monoclinic Ga2O3, Li–Li defect pair (Li_Ga–Li_Ga), charge -1, spin 1/2, on the Ga site with 4 O at a mean 1.84 Å and the Ga site with 4 O at a mean 1.84 Å, about C2 symmetry, nucleus: Ga with 6 O at 1.92 to 2.11 Å, 4.46 Å from the atom with the most spin, mean of 2 alike
functional: HSE
e²qQ/h for ⁶⁹Ga: 13.4 MHz
EFG asymmetry parameter η: 0.52
atomic spin population (Voronoi partitioning): 0.000 electrons

hexagonal GaN, Cd–Ga defect pair (Cd_Ga–Ga_i), charge +1, spin 1/2, about Cs symmetry, nucleus: Ga with 3 N at 1.93 to 2.02 Å, 1 Cd at 2.43 Å and 5 Ga at 2.46 to 2.60 Å, part of the defect and with the most spin
functional: DD-PBE0 on HSE06 geometries
remark: this charge is never the stable one
e²qQ/h for ⁶⁹Ga: -20.5 MHz
atomic spin population (Voronoi partitioning): 0.317 electrons

MgO [Fm-3m], Ga on Mg's site next to a vacancy of Mg, charge +2, spin 3/2, about C2v symmetry, nucleus: Ga with 6 O at 1.97 to 2.10 Å, part of the defect, 3.58 Å from the atom with the most spin
functional: DD-PBE0 on HSE06 geometries
e²qQ/h for ⁶⁹Ga: -6.22 MHz
atomic spin population (Voronoi partitioning): -0.001 electrons